Simulation summary

We ran r²SCAN on ZrNb2N3 in P6_3/mmc, No. 194 and found that its magnetic moment is 0.00 Bohr magnetons per atom. We ran r²SCAN on NpNi4As2 in P4_2/mnm, No. 136 and found that its magnetic moment is 0.00 Bohr magnetons per atom. When RbIr2B2 in I4/mmm, No. 139 is calculated with r²SCAN+rVV10, the magnetic moment is 0.00 Bohr magnetons per atom. We ran r²SCAN on cinnabar-type HgSe in P3221 and found that its magnetic moment is 0.00 Bohr magnetons per atom. We ran r²SCAN on Cd4ZnO5 in R3m and found that its magnetic moment is 0.00 Bohr magnetons per atom. When La4Ga6BrF in R3m, No. 160 is calculated with r²SCAN+rVV10, the magnetic moment is 0.00 Bohr magnetons per atom. When Ca2Pd6Si in R-3m, No. 166 is calculated with LDA, the magnetic moment is 0.00 Bohr magnetons per atom. When Sc8ThSi2S9 in C2/m is calculated with r²SCAN, the magnetic moment is 0.00 Bohr magnetons per atom. When NiPd2Si3 in P2_1/c, No. 14 is calculated with r²SCAN, the magnetic moment is 0.00 Bohr magnetons per atom. We ran r²SCAN on Pt5Hg3 in P4/mmm (remark: the magnetic order is undecided) and found that its magnetic moment is 0.03 Bohr magnetons per atom. When RuRh4Pd2Hg3Ga6 in Pmmm, No. 47 is calculated with r²SCAN, the magnetic moment is 0.00 Bohr magnetons per atom. When LaPtGa in Pnma, No. 62 is calculated with r²SCAN+rVV10, the magnetic moment is 0.00 Bohr magnetons per atom.